DFT results

N_3≡B configuration, B substituting for the dangling-bond Si, near the interface of Si3N4 on the polar Al0.25Ga0.75N faces, 5.1 Å from the N-face Al0.25Ga0.75N (000-1) interface (interface 2) into the amorphous Si3N4 by DFT-HSE06 (remark: one site in one model; not checked against measurements) => passivation reaction energy (negative if exothermic) exchanging atoms with α-rhombohedral B and Si (Fermi level at mid-gap of Al0.25Ga0.75N) -1.52 eV